First-principles data

According to r2SCAN+rVV10, a C atom (bonded to O and Mo, and to 2 Cu of the surface; one of 2 alike) of intact adsorbed Mo(CO)6 on clean (100) surface of copper (coverage 0.99 × 10¹⁴ cm⁻²) (remark: at best metastable, as a reacted form is lower) has a C–O bond length of 1.23 Å, a C–Mo bond length of 2.27 Å, a smallest r(C–Cu) to a substrate atom of 1.99 Å, a longest C–Cu bond length to the surface of 2.03 Å and a height h above the top non-H atom of the adsorbate-free slab of 1.4 Å.
According to r2SCAN+rVV10, a C atom (in C4O4W; bonded to O and W, and to 2 W of the surface) of the adsorbed product of the step W(CO)5* → W(CO)4* + CO* (earlier: W(CO)6 dissociates at its bond to CO) on bare W(110) (coverage 0.88 per nm²) (remark: the product may have lower forms) has a C–O bond length of 1.40 Å, a C–W bond length of 2.10 Å, a smallest r(C–W) to a substrate atom of 2.14 Å, a longest C–W bond length to the surface of 2.23 Å and a height h above the top non-H atom of the adsorbate-free slab of 1.6 Å.
According to RPBE at r2SCAN's lattice, the (C_O–Sc_Hf) defect complex in monoclinic hafnium(IV) oxide [P2_1/c] (charge state 0, 3-fold coordinated O site, C1 symmetry) has a length of the defect's C-O bond of 1.397 Å.
At the HSE06 at r2SCAN's lattice level, the (C_O–La_Hf) defect complex in hafnium zirconate (HfZrO4) [Pc] (polar orthorhombic phase, alternating Hf and Zr (001) planes, -1 charge state, 4-fold coordinated O site, C1 symmetry) shows a length of the defect's C-O bond of 1.537 Å.
At the r2SCAN+rVV10 level, a C atom (in C11H10Co2O5; bonded to O and Co, and to Ir of the surface; one of 2 alike) of the adsorbed product of the step CCTBA → CO* + C11H10Co2O5* (CCTBA dissociates at its Co-C bond) on clean (111) surface of iridium (coverage 0.98 × 10¹⁴ cm⁻²) (remark: the product may have lower forms) shows a C–O bond length of 1.17 Å, a C–Co bond length of 1.95 Å, a C–Ir bond length to the surface of 1.97 Å and a height h above the top non-H atom of the adsorbate-free slab of 2.2 Å.
According to r2SCAN+rVV10, a C atom (bonded to O and Mo, and to O of the surface) of intact adsorbed Mo(CO)6 on bare hexagonal La2O3(0001) surface (coverage 0.83 × 10¹⁴ cm⁻²) (remark: a bond of the surface opens) has a C–O bond length of 1.35 Å, a C–Mo bond length of 2.26 Å, a C–O bond length to the surface of 1.25 Å and a height h above the top non-H atom of the adsorbate-free slab of 1.6 Å.